We ran DFT-PBEsol on HfNbAg (P4/nmm, No. 129) and found that its elastic constant C33 is 206.9 GPa, its elastic constant C44 is 60.82 GPa, its Poisson's ratio (Hill average) is 0.325, its longitudinal speed of sound in a polycrystal is 4.411 km/s, its transverse speed of sound in a polycrystal is 2.245 km/s and its elastic Debye temperature is 284.0 K.